Calculated properties

AlN(10-10) slab with a single H adsorbed on every top-layer N and a single NH2 on every top-layer Al, band of the N-H stretch of weakly hydrogen-bonded NH bonded to Al and Hf (one mode per cell) at the reacting site after the step N-H* + Hf(NEtMe)4 → N-Hf(NEtMe)3* + HNEtMe, lateral cell size 0.9 nm² / GGA-PBEsol (remark: not checked against measurements; the product may have lower forms; rough, from few k-points) / IR band intensity per simulation cell (sum over both field directions parallel to the surface): 12 km/mol